At the PBE level, CaMn6P4 [P-6m2] shows a density of 5.82 g/cm³, an energy above competing phases of 21 meV/atom, a cohesive energy of 4.19 eV/atom and a states at Fermi level of 0.66 per eV per atom.

At the r²SCAN level, ScTiFe4Si4 [Pmc21] shows a density of 5.60 g/cm³, an energy above competing phases of 6 meV/atom, a cohesive energy of 5.14 eV/atom and a states at Fermi level of 0.29 per eV per atom.

According to r²SCAN+D4, TiI2F2 [R3] has a density of 4.07 g/cm³.

At the r²SCAN+rVV10 level, TiCuGe [Pnma] shows a volume of 14.2 Å³ per atom.